## rhombohedral Bi3Mg2O14Sb3 (R-3m, #166), n-type conduction
r2SCAN + SOC results
Seebeck coefficient at 600 K (doping 1e+18 per cm³): -604 μV/K
Seebeck coefficient at 600 K (doping 1e+19 per cm³): -408 μV/K
Seebeck coefficient at 600 K (doping 1e+20 per cm³): -225 μV/K
Seebeck coefficient at 600 K (doping 1e+21 per cm³): -102 μV/K